Computed values

rev-vdW-DF2 predicts that the Sn_Bi defect in Pt2BiSe3 (R-3m) (substituted fraction x = 1/4) (remark: doubtful: it includes the strain energy of another functional's geometry) has a substitution energy of -0.28 eV. PET-OMAD-S (machine-learned potential) predicts that the Li_Cr defect (14-fold site) in δ-chromium (substituted fraction x = 1/32) has a substitution energy of 1.96 eV. r²SCAN+D3(BJ)-ATM predicts that the I_Br defect in Rb2SeBr4 (I4/mmm) (substituted fraction x = 1/16) has a substitution energy of 0.38 eV. PET-MAD-S 1.6 (machine-learned potential) gives Pb substituting for Sb in Ni3Sb (Pm-3n) (1 in 8) a substitution energy of 1.18 eV. DFT-LDA gives the Cd_Pd defect in PdAu7 (Fm-3m) (substituted fraction x = 1/4) (remark: doubtful: it includes the strain energy of another functional's geometry) a substitution energy of -0.02 eV. hybrid DFT (HSE06) predicts that the Hg_Au defect in Sr2AuGa4Ge3 (P-4m2) (substituted fraction x = 1/4) has a substitution energy of 0.62 eV. PET-OMat-S (machine-learned potential) gives the Li_Ti defect in H-phase Ti2AlN (substituted fraction x = 1/16) a substitution energy of 1.87 eV. DFT (PBEsol) predicts that the Si_P defect (next to 4 Al) in In2Al5P3As4 (R3m) (substituted fraction x = 1/9) (remark: doubtful: it relaxed to a cell whose proportions differ from the given one's by over 8%) has a substitution energy of 2.28 eV. DFT (PBEsol) gives the P_Se defect in Ga2SeTe2 (Cc) (substituted fraction x = 1/6) a substitution energy of 1.68 eV. SevenNet-l3i5 (machine-learned potential) gives the Cr_Fe defect in FeCo3Ni (R3m) (substituted fraction x = 1/7) a substitution energy of 0.04 eV. r²SCAN+rVV10 predicts that the Cd_Zn defect in beta-zinc oxalate (substituted fraction x = 1/4) has a substitution energy of 0.60 eV. DFT (PBEsol) predicts that the Hf_Y defect (13-fold site) in Y6Co2Zn (Immm) (substituted fraction x = 1/24) has a substitution energy of 0.26 eV. r²SCAN+rVV10 gives Ge substituting for Al (site 2 of 2) in InGaAl2P4 (I-4) (1 in 10) a substitution energy of 2.44 eV. r²SCAN+SOC predicts that the Sc_Nb defect in Y2NbIr3 (P6_3/mmc) (substituted fraction x = 1/6) (remark: doubtful: it includes the strain energy of another functional's geometry) has a substitution energy of -0.40 eV. hybrid DFT (HSE06) gives the Au_Ru defect in MgRu2Ge2 (P4/mbm) (substituted fraction x = 1/12) (remark: doubtful: it includes the strain energy of another functional's geometry) a substitution energy of 1.61 eV. r²SCAN+D3(BJ)-ATM gives Y substituting for Hf in tetragonal SrHfO3 (I4/mcm) (1 in 6) (remark: doubtful: the cell's symmetry or starting geometry may have kept it from a lower structure) a substitution energy of 3.60 eV.